additional Ti atom in carbon-doped oxide (SiCOH) with one methyl per Si atom, charge state q = 0, lowest-energy site per supercell, averaged over supercells / HSE06 on r2SCAN geometries (remark: not checked against measurements; the glass is a bond-switching model) / solution energy with a gas-phase Ti atom as reference: -2.32 eV
cubic Mo3Si (trimolybdenum silicide) (space group #223), Al_Mo, chemical-potential range limited by precipitation of the pure elements or by vacancies forming spontaneously, without other compounds as competing phases / RPBE on r2SCAN geometries (remark: not checked against measurements) / Al impurity formation energy in the Mo-rich limit, referenced to bulk Al: 0.90 eV / Al impurity formation energy in the Si-rich limit, referenced to bulk Al: 0.49 eV
single interstitial Mg atom in a-Nb2O5, charge state q = +2, electron chemical potential at midgap, average over the cells' most stable sites / DD-PBE0 on r2SCAN geometries (remark: not checked against measurements; a learned potential made the glass; the glass settled further in some cells) / solution energy with a gas-phase Mg atom as reference: -7.18 eV
TaC (space group Fm-3m), Bi on C's site / PBEsol on r2SCAN geometries (remark: not checked against measurements; may not be converged with the cell's size) / solution energy of Bi relative to bulk Bi and diamond: 10.18 eV
IrSi (space group Pnma), Li on Si's site, rich limits set by the pure elements or spontaneous vacancies, ignoring other compounds / RPBE on r2SCAN geometries (remark: not checked against measurements) / Li impurity formation energy in the Ir-rich limit, referenced to bulk Li: 0.48 eV / Li impurity formation energy in the Si-rich limit, referenced to bulk Li: 1.80 eV
orthorhombic Mo2C (molybdenum hemicarbide) (space group #60), Ag_C, chemical-potential range limited by precipitation of the pure elements or by vacancies forming spontaneously, without other compounds as competing phases / RPBE on r2SCAN geometries (remark: not checked against measurements) / Ag impurity formation energy in the Mo-rich limit, referenced to bulk Ag: 6.77 eV / Ag impurity formation energy in the C-rich limit, referenced to bulk Ag: 7.31 eV
W2C (space group P-31m), Sc on W's site / RPBE on r2SCAN geometries (remark: not checked against measurements) / solution energy of Sc relative to bulk Sc and bulk W: -1.40 eV
orthorhombic RhSi (rhodium monosilicide) (space group #62), vanadium interstitial / optB86b-vdW on r2SCAN geometries (remark: not checked against measurements) / solution energy of V relative to bulk V: 2.94 eV
hexagonal AlTi2N (space group #194), Pt_N / optB86b-vdW on r2SCAN geometries (remark: not checked against measurements) / solution energy of Pt relative to bulk Pt and N2: 7.55 eV
cubic Mo (molybdenum) (space group #229), Sc_Mo / DFT-r2SCAN (remark: not checked against measurements) / solution energy of Sc relative to bulk Sc: -0.10 eV
an extra Hf atom in amorphous Pd80Si20, relaxed from the largest voids, mean over sites / PBEsol on r2SCAN geometries (remark: not checked against measurements; a learned potential made the glass) / solution energy relative to bulk Hf: -1.71 eV
cubic RuAl (ruthenium monoaluminide) (space group #221), La_Ru, chemical-potential range limited by precipitation of the pure elements or by vacancies forming spontaneously, without other compounds as competing phases / PBEsol on r2SCAN geometries (remark: not checked against measurements) / La impurity formation energy in the Ru-rich limit, referenced to bulk La: 2.88 eV / La impurity formation energy in the Al-rich limit, referenced to bulk La: 1.63 eV
an extra K atom in amorphous HfSiO4, charge +1, Fermi level at mid-gap, mean over cells' lowest sites / DFT-r2SCAN (remark: not checked against measurements; a learned potential made the glass; the glass settled further in some cells) / solution energy relative to bulk K: -3.08 eV / solution energy with a gas-phase K atom as reference: -3.93 eV
cubic Al (aluminium) (space group #225), Li_Al / optB86b-vdW on r2SCAN geometries (remark: not checked against measurements) / solution energy of Li relative to bulk Li: -0.45 eV
cubic AlOs (space group #221), argon trapped by the aluminum vacancy, Ar in a 7Al+4Os shell, one Os atom on an Al site, vacancy-formation cost included, Ar gas and elemental Al as reservoirs / RPBE on rescaled r2SCAN geometries (remark: not checked against measurements) / E_sol (no ZPE): 9.28 eV / impurity solution energy after r2SCAN zero-point correction: 9.32 eV
ZrB2 (space group P6/mmm), Fe on B's site, rich limits set by the pure elements or spontaneous vacancies, ignoring other compounds / PBEsol on r2SCAN geometries (remark: not checked against measurements; may not be converged with the cell's size) / Fe impurity formation energy in the Zr-rich limit, referenced to bulk Fe: 2.40 eV / Fe impurity formation energy in the B-rich limit, referenced to bulk Fe: 4.02 eV